Calculations on Mo substituting for Ta in Nb2O6SrTa2 in P4/mmm (sublattice concentration 1/6) with DFT-r2SCAN yield a mean density of states in a window of roughly ±0.4 eV centred on E_F of 0.190 states/eV per atom, a spin polarization around the Fermi energy of -7.24 %, a net spin magnetization integrated over the cell of 1.061 Bohr magnetons and a highest spin magnetic moment among all atomic sites of 0.756 Bohr magnetons.
With r2SCAN+rVV10, we obtain for a neutral Mn vacancy in TaMn2S6 in C2/m (27-atom cell) a mean density of states in a window of roughly ±0.4 eV centred on E_F of 0.207 states/eV per atom, a spin polarization around the Fermi energy of 32.26 %, a net spin magnetization integrated over the cell of 13.89 Bohr magnetons and a highest spin magnetic moment among all atomic sites of 3.053 Bohr magnetons.
With DFT-PBEsol, we obtain for NbSnY in P4/nmm a mean density of states in a window of roughly ±0.4 eV centred on E_F of 0.831 states/eV per atom.
Calculations on Mo substituting for Ru in WC-type BRu (sublattice concentration 1/18) with DFT-HSE06 yield a mean density of states in a window of roughly ±0.4 eV centred on E_F of 0.203 states/eV per atom.
With DFT-r2SCAN, we obtain for a neutral Ag-on-Pt antisite (site 3 of 4) in AgPt9V2 in P4/mmm (calculated in a cell of 24 atoms) a mean density of states in a window of roughly ±0.4 eV centred on E_F of 0.846 states/eV per atom, a spin polarization around the Fermi energy of 29.71 %, a net spin magnetization integrated over the cell of 4.171 Bohr magnetons and a highest spin magnetic moment among all atomic sites of 1.538 Bohr magnetons.
With DFT-r2SCAN, we obtain for a neutral Pt vacancy (site 5 of 5) in La2Pt8P in Cm (33-atom cell) a mean density of states in a window of roughly ±0.4 eV centred on E_F of 0.441 states/eV per atom.
Calculations on Ag3Sr7 in P63mc with OFR2 yield a mean density of states in a window of roughly ±0.4 eV centred on E_F of 0.907 states/eV per atom.
With DFT-HSE06, we obtain for NbRh2Pt in P4/mmm a mean density of states in a window of roughly ±0.4 eV centred on E_F of 0.459 states/eV per atom.
Calculations on ordered Hf0.75Ti0.25C in C2/m with DFT-HSE06 yield a mean density of states in a window of roughly ±0.4 eV centred on E_F of 0.102 states/eV per atom.
With DFT-HSE06, we obtain for neutral B in an interstitial position in Cu2PdPt8 in P-1 (calculated in a cell of 33 atoms) a mean density of states in a window of roughly ±0.4 eV centred on E_F of 0.679 states/eV per atom.
Calculations on Zr substituting for U in C2FeU in P4/nmm (sublattice concentration 1/8) with r2SCAN+SOC yield a mean density of states in a window of roughly ±0.4 eV centred on E_F of 0.986 states/eV per atom.
With WC, we obtain for W substituting for Mo in A15 GeMo3 (x_W = 16.7%) a mean density of states in a window of roughly ±0.4 eV centred on E_F of 0.504 states/eV per atom.
Calculations on CoIr3La2Si4 in P-4m2 with r2SCAN+rVV10 yield a mean density of states in a window of roughly ±0.4 eV centred on E_F of 0.446 states/eV per atom.
Calculations on Ag2CuSn in P4/mmm with DFT-r2SCAN yield a mean density of states in a window of roughly ±0.4 eV centred on E_F of 0.294 states/eV per atom.
With DFT-PBEsol, we obtain for a neutral Sc vacancy in Sc3Pd2Zn3 in P-62m (24-atom cell) a mean density of states in a window of roughly ±0.4 eV centred on E_F of 0.654 states/eV per atom.
With DFT-r2SCAN, we obtain for GeNi6Sc2 in C2/m a mean density of states in a window of roughly ±0.4 eV centred on E_F of 0.673 states/eV per atom.
With TM, we obtain for a neutral In-site vacancy (next to 9 In and 3 Mg) in In3Mg2 in R-3m (calculated in a cell of 35 atoms) a mean density of states in a window of roughly ±0.4 eV centred on E_F of 0.369 states/eV per atom.
Calculations on P substituting for S (site 2 of 5) in S5TaTe3W3 in Pm (sublattice concentration 1/10) with r2SCAN-L yield a mean density of states in a window of roughly ±0.4 eV centred on E_F of 0.380 states/eV per atom.
Calculations on AgCaNRhSr in Pmmm with BEEF-vdW yield a mean density of states in a window of roughly ±0.4 eV centred on E_F of 0.405 states/eV per atom, a Hill-averaged shear modulus G_H of 33.39 GPa, a Young's modulus E in the Hill approximation of 85.00 GPa, a VRH Poisson's ratio of 0.273, a longitudinal sound velocity v_l (polycrystalline) of 4.444 km/s and a transverse sound velocity v_t of the polycrystalline aggregate of 2.484 km/s.
With TM, we obtain for rock-salt SSc in Fm-3m a mean density of states in a window of roughly ±0.4 eV centred on E_F of 0.515 states/eV per atom.
With BEEF-vdW, we obtain for ordered Cu2Si0.5Ge0.5Te3 in Cm a mean density of states in a window of roughly ±0.4 eV centred on E_F of 0.278 states/eV per atom and an excess enthalpy over a mechanical mixture of Imm2 Cu2GeTe3 and Imm2 Cu2SiTe3 of -1.383 meV atom⁻¹.
With DFT-HSE06, we obtain for Mn substituting for Si in HfNi2Si2 in I4/mmm (sublattice concentration 1/10) a mean density of states in a window of roughly ±0.4 eV centred on E_F of 0.349 states/eV per atom, a spin polarization around the Fermi energy of -4.90 %, a net spin magnetization integrated over the cell of 6.893 Bohr magnetons and a highest spin magnetic moment among all atomic sites of 3.925 Bohr magnetons.
Calculations on La2N2Zn in I4/mmm with DFT-r2SCAN yield a mean density of states in a window of roughly ±0.4 eV centred on E_F of 0.328 states/eV per atom.
With AM05, we obtain for La3IrNi2Sn3 in P31m a mean density of states in a window of roughly ±0.4 eV centred on E_F of 0.535 states/eV per atom.